Calculated properties

When LiAc2Pt4Si3 (P-4m2, No. 115) is calculated with r²SCAN, the plasma frequency is 3.87 eV, the rms band velocity at the Fermi level is 4.56 ×10⁵ m/s, the ρ0 × λ is 17.5 ×10⁻¹⁶ Ω m², the min. plasma freq. is 2.65 eV, the largest intraband plasma frequency is 4.35 eV and the ρλ product along the best axis is 14.2 ×10⁻¹⁶ Ω m². When HgInS (C2/m) is calculated with r2SCAN+rVV10 shifted to the HSE06 gap, the calculated blueshift of the absorption onset from the bandgap is 0.65 eV, the threshold energy for direct absorption of 10 per micrometer is 1.97 eV, the absorption coefficient at 589 nm from direct transitions is 15 per μm and the ideal PCE at 0.5 μm absorber thickness (direct transitions only) is 15.1 %. When Sc4CoNi2Pd (R-3m, No. 166) is calculated with r²SCAN, the average volume per atom is 16.2 Å3/atom. We ran r²SCAN on YMgPt2Al2 (P-3m1, No. 164) and found that its spectral extent of optical hyperbolicity is 0.00 eV and its mean imaginary dielectric constant ε₂ due to interband transitions at wavelengths of 800 to 2500 nm is 32.